Calculated properties

## AgIn (P21/m)
r²SCAN results
electron occupation of the 4d subshell per silver atom: 9.8
Ag 4d-band center vs. E<sub>F</sub> (occupied states): -5.27 eV
electron occupation of the 5s subshell per indium atom: 1.4
In 5s-band center vs. E<sub>F</sub> (occupied states): -5.23 eV
electron occupation of the 5p subshell per indium atom: 2.1
In 5p-band center vs. E<sub>F</sub> (occupied states): -3.41 eV

## Ca3Pd2Ag2 (Cmmm)
r²SCAN results
electron occupation of the 4d subshell per palladium atom: 9.7
Pd 4d-band center vs. E<sub>F</sub> (occupied states): -2.80 eV
electron occupation of the 4d subshell per silver atom: 9.9
Ag 4d-band center vs. E<sub>F</sub> (occupied states): -4.92 eV

## NiPS<sub>3</sub> (R-3, no. 148)
r2SCAN+rVV10 results
electron occupation of the 3d subshell per nickel atom: 8.5
occupied Ni 3d band center relative to the valence band maximum: -2.20 eV
electron occupation of the 3p subshell per phosphorus atom: 2.9
electron occupation of the 3p subshell per sulfur atom: 4.6
occupied S 3p band center relative to the valence band maximum: -3.18 eV

## Sr2Cu4InGe3 (P-4m2)
r²SCAN results
electron occupation of the 3d subshell per copper atom: 9.7
Cu 3d-band center vs. E<sub>F</sub> (occupied states): -3.20 eV
electron occupation of the 5s subshell per indium atom: 1.3
In 5s-band center vs. E<sub>F</sub> (occupied states): -5.60 eV
electron occupation of the 5p subshell per indium atom: 2.4
In 5p-band center vs. E<sub>F</sub> (occupied states): -3.01 eV